{"formula": "ordered Mg₀.₅Hg₀.₅S", "sg": "Cm, monoclinic", "xc": "DFT-r2SCAN", "hole effective mass (harmonic mean over directions) [mₑ]": 0.482}
{"formula": "MgLa₂MoO₆", "sg": "R-3, rhombohedral", "xc": "mBEEF", "remark": "doubtful: it includes the strain energy of another functional's geometry", "E_form [eV atom⁻¹]": -3.11}
{"formula": "ordered NbSe₀.₅S₀.₅", "sg": "Pmm2, orthorhombic", "case": "Pmm2 site ordering, fraction of unlike pairs = 25%", "xc": "DFT-r2SCAN", "a [Å]": 3.367, "lattice constant b [Å]": 3.390, "lattice parameter c [Å]": 11.72, "density ρ [g/cm3]": 7.371, "mean NN distance [Å]": 2.564}
{"formula": "Cr₃NiP₄", "sg": "P-1, triclinic", "xc": "DFT-PBEsol", "remark": "not the ground state", "mean density of states in a window of roughly ±0.4 eV centred on E_F [states/eV per atom]": 0.727, "degree of spin polarisation around E_F [%]": -0.89, "largest single-site spin moment (m_max) [μ_B]": 1.281, "energy difference ΔE with respect to the Pm ordered configuration [meV per atom]": 26.02}
{"formula": "W₃Pb", "sg": "Pm-3n, cubic", "case": "(111)-plane biaxial strain: +1.5%, cell clamped out of plane", "xc": "DFT-r2SCAN", "mean density of states in a window of roughly ±0.2 eV centred on E_F [states/eV per atom]": 0.596, "energy relative to the unstrained structure [meV per atom]": 12.35, "mean in-plane normal stress in the tension-positive convention [GPa]": 7.358}
{"formula": "K2VBr6", "sg": "Fm-3m", "case": "spins alternating (111) planes", "xc": "mBEEF", "magnetic moment [μB/atom]": 0.00}
{"formula": "NiVO4", "sg": "Imma", "case": "+2.4% biaxial strain in the (001) plane, other dimensions held", "xc": "GAM", "mean density of states in a window of roughly ±0.4 eV centred on E_F [states/eV per atom]": 0.499, "degree of spin polarisation around E_F [%]": -17.49, "largest single-site spin moment (m_max) [μ_B]": 1.046}
{"formula": "Au₂SnSb", "sg": "P4/mmm, tetragonal", "case": "+1.6% strain along [110], no Poisson relaxation", "xc": "DFT-r2SCAN", "mean density of states in a window of roughly ±0.2 eV centred on E_F [states/eV per atom]": 0.435, "average Fermi velocity [10⁵ m/s]": 11.66, "energy relative to the unstrained structure [meV per atom]": 3.149, "σ (uniaxial, tension positive) [GPa]": 2.605}